r2SCAN gives InGaZnO4 (R3m) with Ce on 6.25% of the Ga sites (7.7×10²⁰ cm⁻³) (crystal with Ga and Zn in separate layers, periodic array of neutral dopants, at the undoped r2SCAN lattice, site symmetry 3m) (remark: not checked against measurements) an average Ce nearest-neighbor distance of 2.198 Å, a shortest Ce nearest-neighbor distance of 2.184 Å, a maximum nearest-neighbour distance of Ce of 2.220 Å, a distance of Ce from the ideal lattice position of 0.08 Å, a total magnetization per dopant atom of 0.71 μB and a mean undoped-host bond length at the substitution site of 1.932 Å.